DFT-LDA run on Ge2S2SeTe (space group Pm) finished: theoretical band gap = 0.0 eV
r2SCAN meta-GGA run on GeSiO4 (space group No. 8), Cm site ordering, fraction of unlike pairs = 50% finished: density = 2.453 g/cm³, mean distance to the nearest neighbour = 1.654 Å, lattice constant a = 9.841 Å, lattice constant b = 10.40 Å, lattice constant c = 9.845 Å, β of the conventional cell = 117.7 °